Q: What does TASK give for C in place of O close to the boundary between an amorphous Al₂O₃ film and the underlying bixbyite-structure In₂O₃(001) (in the amorphous Al₂O₃, 0.4 Å away from interface 1) (remark: one site in one model; a metastable level in HSE06; the same calculation in HSE06 missed its lab check)?
A: The thermodynamic charge transition level ε(-1/-2) above the valence-band maximum of bixbyite In₂O₃ is 1.68 eV.